HfTeSe4 in #10 | r2SCAN+rVV10 | theoretical minimum vertical band gap in the presence of SOC: 0.83 eV
TlScP2S7 in #5 | r2SCAN+rVV10 | theoretical minimum vertical band gap in the presence of SOC: 2.25 eV